Simulation summary

We ran r2SCAN+rVV10 on tetragonal ZrNbN₂ (P4/mmm, #123) (biaxial ε_∥ = -0.5%, (001) plane) and found that its calculated bandgap energy is 0.00 eV. We ran RPBE on an isolated sheet of VSn₃S₈ (remark: doubtful: a missing or small moment may come from starting with too little spin, or none) and found that its density of states N(E) averaged over approximately E_F ± 0.2 eV is 0.505 states/eV per atom.